DFT results

In the lab, BaTe (cubic, Fm-3m) shows a refractive index of 2.44 (at 589 nm, 298 K). In the lab, BaTe (rock-salt, Fm-3m) shows an electronic permittivity of 5.66.
Task: estimate the PBEsol result for CsCl-type BaTe (remark: doubtful).
Answer: ε∞ (isotropic average) 9.280 and polarization-averaged long-wavelength refractive index 3.046

Task: estimate the PBEsol result for MgV2S6 (space group C2/m) (-1.5% (001) biaxial strain) (remark: doubtful).
Answer: ε∞ (isotropic average) 11.27 and polarization-averaged long-wavelength refractive index 3.357

Task: estimate the PBEsol result for Sr2Ta2O7 (space group C2/m).
Answer: ε∞ (isotropic average) 3.311 and polarization-averaged long-wavelength refractive index 1.820

Task: estimate the PBEsol result for Sr3Ca3GeO8 (space group C2/m).
Answer: ε∞ (isotropic average) 3.704 and polarization-averaged long-wavelength refractive index 1.925

Q: What does r2SCAN give for LiAgTa2S6 (space group R3) (remark: doubtful)?
A: The ε∞ (isotropic average) is 12.37 and the polarization-averaged long-wavelength refractive index is 3.517.

Task: estimate the PBEsol result for Sr3AsBi (space group Pmmn) (remark: doubtful).
Answer: ε∞ (isotropic average) 10.41 and polarization-averaged long-wavelength refractive index 3.226

Q: What does PBEsol give for Fr2CuAgTiTe4 (space group C222) (remark: doubtful)?
A: The ε∞ (isotropic average) is 7.351 and the polarization-averaged long-wavelength refractive index is 2.711.

Task: estimate the PBEsol result for NaLiAg2Sr2S4 (space group Cm).
Answer: ε∞ (isotropic average) 5.857 and polarization-averaged long-wavelength refractive index 2.420

Q: What does LDA give for Mg3CdO2S2 (space group C2)?
A: The ε∞ (isotropic average) is 4.596 and the polarization-averaged long-wavelength refractive index is 2.144.

Q: What does r2SCAN give for In2GaAl2N5 (space group R3m) (ε = +2% along [1-100], all other strain components zero) (remark: doubtful)?
A: The ε∞ (isotropic average) is 5.834 and the polarization-averaged long-wavelength refractive index is 2.415.

Task: estimate the EV93 result for RbKS5 (space group Cm).
Answer: ε∞ (isotropic average) 3.295 and polarization-averaged long-wavelength refractive index 1.815

Task: estimate the PBEsol result for Na2CuAg3Cl6 (space group C2) (remark: doubtful).
Answer: ε∞ (isotropic average) 3.569 and polarization-averaged long-wavelength refractive index 1.889

Q: What does PBEsol give for K2AgSb (space group Cmcm) ([100] axis strained uniaxially by -2.25%) (remark: doubtful)?
A: The ε∞ (isotropic average) is 7.574 and the polarization-averaged long-wavelength refractive index is 2.752.

Q: What does PBEsol give for Mg2CdZnSe4 (space group P3m1) (remark: doubtful)?
A: The ε∞ (isotropic average) is 5.999, the lattice thermal conductivity at 300 K, averaged over x, y and z is 5.472 W/(m K), the 300 K lattice thermal conductivity (LTC) transverse to the c axis is 6.361 W/(m K), the κL along the c axis at 300 K is 3.693 W/(m K), the orientation-averaged phonon thermal conductivity at 300 K for isotopically pure material is 5.671 W/(m K) and the polarization-averaged long-wavelength refractive index is 2.449.

Q: What does PBEsol give for Rb2Na2Mg3ZnAs4 (space group Fmm2) (remark: doubtful)?
A: The ε∞ (isotropic average) is 8.390 and the polarization-averaged long-wavelength refractive index is 2.897.

Task: estimate the r²SCAN+D3(BJ)-ATM result for GaTaO4 (space group F-43m).
Answer: ε∞ (isotropic average) 2.247, polarization-averaged long-wavelength refractive index 1.499 and signed birefringence (nε − nω) 0.000